Calculated properties

- amorphous TaN with one added Sn atom, relaxed from the largest voids, mean over sites: RPBE on r2SCAN geometries (remark: the same calculation in r2SCAN missed its lab check; a learned potential made the glass; the glass settled further at some sites; single hops understate the barrier to diffusion) single-hop diffusion barrier, easiest hop 2.30 eV, E_sol at the TS of the minimum-barrier hop (vs. bulk Sn) 4.31 eV
- amorphous InGaZnO4 (cooled at 270 K/ps), O atom (bonded to 2 In and 2 Zn at 1.99 to 2.09 Å), defect-free, quenched sample 3: HSE06 on r2SCAN geometries (remark: such values missed their lab check; a learned potential made the glass) ¹⁷O NMR quadrupolar coupling parameter C_Q -2.58 MHz
- o-HfO₂:Ce (Pca2₁, 6.25% of cations) with the dopants filling successive neighbouring cation planes stacked along [010], stress-free, Hf30Ce2O64 cell: DFT (r2SCAN) (remark: not checked against measurements) bulk modulus (Voigt–Reuss–Hill average) 216 GPa, G_VRH 112 GPa
- wz-GaN:Ca,Hf with 8.33% Ca and 8.33% Hf as percentages of all cation sites, (0001) film at +2% biaxial strain, one quasi-random Ga40Ca4Hf4N48 cell: r2SCAN+rVV10 ECN of N 3.8, average length of bonds to N 1.986 Å